DFT results

With r²SCAN, we obtain for Pt2I3Cl in P21 a ρ_calc of 6.78 g/cm3, an energy relative to competing phases of 16 meV/atom and an atomization energy per atom of 3.02 eV/atom.